{"formula": "BiAsO4 (bismuth(III) arsenate)", "sg": "I4_1/a", "case": "neutral Vac(O), O-rich", "xc": "PBE0", "defect formation energy [eV]": 2.17}
{"formula": "Ag4SnTe5", "sg": "I4/m", "case": "neutral Sn vacancy, Sn-rich", "xc": "r2SCAN+rVV10", "defect formation energy [eV]": 1.08}